LDA run on Ga6PAs5 (space group P31m), neutral As vacancy (site 1 of 2), 36-atom cell, from the pure elements (remark: doubtful: it includes the strain energy of another functional's geometry) finished: formation energy = 3.12 eV
r2SCAN+SOC run on tetragonal BaCaIr2N2 (space group #115), neutral vacancy on the iridium sublattice (VIr), 24-atom simulation cell, with respect to the elemental phases (remark: doubtful: it includes the strain energy of another functional's geometry) finished: formation energy = 1.25 eV
vdW-DF3-opt1 run on SiAs2, neutral Si vacancy (site 2 of 2) in a sheet, 48-atom cell, As-rich (remark: doubtful: it includes the strain energy of another functional's geometry) finished: formation energy = 2.03 eV
PET-OMat-S (machine-learned potential) run on rhombohedral Pb7Se6Te (space group #166), neutral selenium on the lead site (SePb) (site 3 of 4), 42-atom simulation cell, with respect to the elemental phases finished: formation energy = 2.32 eV
r2SCAN run on TiPt9Cu2 (space group P4/mmm), neutral Cu vacancy, 48-atom cell, from the pure elements finished: formation energy = 1.06 eV
BEEF-vdW run on monoclinic SnGe (space group #8), neutral germanium on the tin site (GeSn) (next to 3 Ge and 1 Sn), 36-atom cell, Ge-rich growth conditions (remark: doubtful: it includes the strain energy of another functional's geometry) finished: formation energy = -0.01 eV
MS1 run on monoclinic Hf3Zr3CN3 (space group #8), neutral zirconium on the hafnium site (ZrHf) (next to 3 C and 3 N), 30-atom simulation cell, with respect to the elemental phases (remark: doubtful: it includes the strain energy of another functional's geometry) finished: formation energy = 0.02 eV
HSE06 run on AlB3N4 (space group P-43m), neutral B vacancy, 32-atom cell, from the pure elements finished: formation energy = 7.44 eV
SevenNet-l3i5 (machine-learned potential) run on orthorhombic Fe12B5Si (space group #71), neutral boron on the iron site (BFe) (14-fold site), 36-atom simulation cell, with respect to the elemental phases finished: formation energy = 2.02 eV
SevenNet-l3i5 (machine-learned potential) run on hexagonal Ca5P3H (space group #193), neutral interstitial calcium (Ca_i), 36-atom simulation cell, with respect to the elemental phases finished: formation energy = 1.71 eV
PET-OMat-S (machine-learned potential) run on rhombohedral Yb3Pd4 (space group #148), neutral vacancy on the palladium sublattice (VPd) (site 1 of 3), 28-atom cell, Pd-rich growth conditions finished: formation energy = 1.64 eV
MACE-MPA-0 (machine-learned potential) run on cubic CuInAl4O8 (space group #216), neutral copper on the indium site (CuIn), 56-atom simulation cell, with respect to the elemental phases finished: formation energy = 1.15 eV